ordered Sn0.25Si0.75 (space group Cmcm), -1% biaxial strain in the (001) plane by GFN1-xTB (tight binding) → atomic volume 24 Å³/atom
B2NSb (space group R3m) by MS0 → atomic volume 12 Å³/atom
ordered Ba0.5Sr0.5FeS3 (space group Fm-3m) by HSE06 (remark: doubtful) → atomic volume 21 Å³/atom
ordered ZnS0.5Te0.5 (space group C2) by r2SCAN → atomic volume 24 Å³/atom
NiCd3O4 (space group Pmmm) by HSE12s → atomic volume 12 Å³/atom
Hf2VMo2 (space group R-3m) by HSE06 → atomic volume 17 Å³/atom
zirconium(IV) sulfide (space group P63mc) by PET-OMat-S+D3(BJ) (machine-learned potential) → atomic volume 22 Å³/atom
Mg2PbSiPAs3 (space group P1) by r2SCAN+rVV10 → atomic volume 25 Å³/atom